1. aniline adsorbed on bare GaN(10-10), molecular adsorbate, areal density 1.01 nm⁻²: r2SCAN+rVV10 shortest bond from adsorbate N to surface Ga 2.10 angstrom, shortest H···N hydrogen-bond distance in N-H···N, adsorbate as donor 2.03 angstrom, largest change in C-N bond length on adsorption 0.042 angstrom, largest change in N-H bond length on adsorption 0.033 angstrom, largest Δr(C–C) upon adsorption 0.013 angstrom
2. SiH(NMe2)3 adsorbed on amorphous InGaZnO4 with 6.9 OH per nm², molecular adsorbate, areal density 0.86 nm⁻²: r2SCAN+rVV10 (remark: one small patch, and a learned potential made the glass; the surface is metastable, as it has a lower form; at best metastable, as a reacted form is lower in r2SCAN+rVV10) shortest bond from adsorbate N to surface Ga 2.04 angstrom, shortest bond from adsorbate Si to surface O 1.92 angstrom, shortest H···N hydrogen-bond distance (surface O-H donor) 1.87 angstrom, largest change in Si-N bond length on adsorption 0.171 angstrom, largest change in C-N bond length on adsorption 0.036 angstrom, largest change in C-H bond length on adsorption -0.010 angstrom
3. NH3 on GaAs(110) where each outermost Ga holds one OH and each outermost As holds one H, molecular adsorbate, areal density 0.74 nm⁻²: r2SCAN+rVV10 (remark: the surface is metastable, as it has a lower form; at best metastable, as a reacted form is lower in r2SCAN+rVV10; a bond of the surface opens) shortest bond from adsorbate N to surface Ga 2.06 angstrom, minimum H-bond length, adsorbate N-H···O (H···acceptor distance) 1.76 angstrom, largest change in N-H bond length on adsorption 0.031 angstrom
4. NH3 adsorbate on a bare β-Ga2O3(010) slab, molecular adsorbate, areal density 0.73 nm⁻²: r2SCAN+rVV10 (remark: the surface is metastable, as it has a lower form) shortest bond from adsorbate N to surface Ga 2.00 angstrom, minimum H-bond length, adsorbate N-H···O (H···acceptor distance) 1.80 angstrom, largest change in N-H bond length on adsorption 0.029 angstrom